Calculated properties

Compound  Symmetry  System  Method  Remark  Isotropic ²⁷Al hyperfine coupling a [MHz]  Axial ²⁷Al hyperfine coupling b (A∥ = a + 2b) [MHz]
wurtzite AlN  P63mc  Ti on Al's site next to Zr on Al's site, charge +1, spin 1/2, about Cs symmetry, nucleus: Al with 4 N at 1.87 to 1.90 Å, 3.16 Å from the atom with the most spin, mean of 2 alike  hybrid DFT (HSE06)  the isotropic part lacks core polarization  9.66  0.87
corundum (Al2O3)  -  nearest-neighbor La_Al–C_Al pair, charge +2, spin 1/2, about C1 symmetry, nucleus: Al with 5 O at 1.79 to 1.97 Å, 2.69 Å from the atom with the most spin  r2SCAN on HSE06 geometries  the isotropic part lacks core polarization  -11.2  0.63
ferroelectric orthorhombic HfO2  -  nearest-neighbor N_O–Al_Hf pair, charge +3, spin 1/2, on the O site with 3 Hf at a mean 2.10 Å, about C1 symmetry, nucleus: Al with 4 O at 1.79 to 1.89 Å, 1 N at 1.95 Å and 2 Hf at 2.89 to 2.91 Å, part of the defect, 1.95 Å from the atom with the most spin  DD-PBE0 on HSE06 geometries  the electron may be partly the host's own; the isotropic part lacks core polarization  32.8  5.25
hexagonal BN  -  nearest-neighbor Be_B–Al_B pair, at the measured lattice, charge 0, spin 1/2, about C1 symmetry, nucleus: Al with 4 N at 1.75 to 2.03 Å, part of the defect, 1.79 Å from the atom with the most spin  r2SCAN on HSE06 geometries  the isotropic part lacks core polarization  -33.9  4.47